Computed values

## β-ZrF4 (100) facet, ligand transfer F* + Al(C2H5)3 → C2H5* + AlF(C2H5)2, which hands C2H5 to a top Zr atom (originally bonded to 6 F), lateral cell area of 1.54 nm²
r2SCAN+rVV10 results
remark: the product has a lower form
d_C-Zr (new bond, product): 2.23 Å